DFT results

Compound & Symmetry & Method & Result \\
\hline
Mg10Zn3In3 & P-62m & r2SCAN & L* (CIELAB colour) 94; CIELAB red-green coordinate a* 0.00; yellowness (b*) 0.00; CIE 1976 a,b chroma 1 \\
Rb3CO3F & R-3c, #167 & r2SCAN & shortest C–O distance 1.30 Å; shortest Rb–F distance 2.72 Å \\
IrCoLaP2 & I-4m2, #119 & r2SCAN & Ir 5d electron count per atom (filled states) 7.8; normalized first moment of the occupied Ir 5d projected density of states about EF -4.37 eV; P 3p electron count per atom (filled states) 3.5; normalized first moment of the occupied P 3p projected density of states about EF -4.95 eV \\
BaAg2Al2 & I4/mmm & r2SCAN & bare intraband plasma frequency ħω_p 5.20 eV; lowest of the three principal unscreened plasma energies 3.68 eV; lowest-energy plasmon 8.56 eV; −ε1/ε2 at 633 nm 0.71; solar-weighted absorptance of an optically thick sample 34 %; visible light transmittance of a 10 nm film 33 % \\
Cs2CoCrS4 & Fddd & r2SCAN+rVV10 & volume per atom 28.3 Å^3/atom \\
Pt6Sc5Ca & Cmmm, #65 & r2SCAN & resistivity–mean free path product along the worst axis 10.8 ×10⁻¹⁶ Ω m² \\
C28H28N2O4 & P-1, #2 & r2SCAN+rVV10 & EFG Vzz (N) 9.68 ×10²¹ V/m²; EFG asymmetry parameter η at the N site 0.89; magnitude of the N quadrupole coupling constant 4.79 MHz; highest ν_NQR(N) 4.65 MHz \\
SnGa5La12 & Immm, #71 & r2SCAN & plasma energy 1.23 eV; rms band velocity at the Fermi level 1.50 ×10⁵ m/s; electrical resistivity times electron MFP 53.3 ×10⁻¹⁶ Ω m²; lowest plasma frequency ωp 1.06 eV; Drude plasma energy (maximum over directions) 1.44 eV; ρλ product along the best axis 41.3 ×10⁻¹⁶ Ω m² \\
NbLi8O6 & P-1, #2 & r2SCAN & shear modulus 67.0 GPa; elastic modulus 166 GPa; transverse contraction ratio 0.24; calculated density 3.13 g/cm^3; bulk modulus −V(∂P/∂V) 105 GPa; universal anisotropy 0.46 \\
ZnAg8Mg2 & Imm2, #44 & r2SCAN & Fermi-level DOS projected onto Ag 4d orbitals (per eV per Ag atom) 0.035; Fermi-level DOS projected onto Zn 3d orbitals (per eV per Zn atom) 0.004 \\
Mg23Ce6Ge & Fm-3m, #225 & r2SCAN & shear modulus 22.3 GPa; elastic modulus 56.1 GPa; transverse contraction ratio 0.26; calculated density 3.15 g/cm^3; bulk modulus −V(∂P/∂V) 39.0 GPa; universal anisotropy 0.76 \\
Ba4La4Cu4O9(BO3)3 & Pmm2 & r2SCAN & saturation magnetic polarisation Js 0.004 T; DOS spin polarization at EF -19 % \\
AlAg2SrSi & Imm2, #44 & r2SCAN & L* (CIELAB colour) 73; CIELAB red-green coordinate a* 5; yellowness (b*) -9; CIE 1976 a,b chroma 10 \\
AlMgLa & Imma, #74 & r2SCAN & reflectivity at 450 nm 62 %; reflectivity at 550 nm 67 %; reflectivity at 633 nm 68 %; reflectivity at 650 nm 66 % \\
PtPd4Sr & Cmmm, #65 & r2SCAN & DOS at the Fermi level (SOC included) 0.86 per eV per atom \\
ZnZrSi & Pnma, #62 & r2SCAN & shortest Zn–Si distance 2.45 Å; shortest Zr–Si distance 2.78 Å \\